DFT results

cobalt aluminide (space group Pm3̄m), pure shear stress on the (110) plane in the [11̄1] direction
functional: DFT (r2SCAN)
remark: run without spin, though a magnetic state lies lower at the highest stress
length of the most stretched Co–Co bond at 0% shear strain: 2.820 angstrom
length of the most stretched Co–Co bond at 1.4% shear strain: 2.839 angstrom
length of the most stretched Co–Co bond at 3.5% shear strain: 2.870 angstrom
length of the most stretched Co–Co bond at 7% shear strain: 2.928 angstrom
length of the most stretched Co–Co bond at 10.5% shear strain: 2.991 angstrom
length of the most stretched Co–Co bond at 14% shear strain: 3.057 angstrom

CoSi (space group P213), B20 structure, in shear on (001) along [010], other stresses relaxed
functional: DFT (r2SCAN)
length of the most stretched Co–Co bond at 15.8% shear strain: 3.014 angstrom
length of the most stretched Co–Co bond at 16.4% shear strain: 3.040 angstrom
length of the most stretched Co–Co bond at 17.5% shear strain: 3.083 angstrom
length of the most stretched Co–Co bond at 21% shear strain: 3.263 angstrom